First-principles data

HCl adsorbed on Mo(110) with an C precoverage of 5.3 nm⁻², simulation cell of 1.12 nm² in the surface plane; optB88-vdW//rev-vdW-DF2 (remark: the same calculation in rev-vdW-DF2 missed its lab check on clean surfaces; an adsorbed state may be short-lived; the layer has a lower arrangement that the search missed); chemisorption or physisorption energy (negative if bound) -0.39 eV; weakening of adsorption relative to the clean surface (positive if weaker) -0.02 eV
NH3 adsorbed on β-Si3N4(0001) with 6.0 Si-H and 6.0 NH per nm², coverage 0.67 per nm², intact; CCSD(T)-corrected RPA+rSE//r2SCAN+rVV10 (remark: not checked against measurements); E_slab+ads − E_slab − E_ads,free -0.32 eV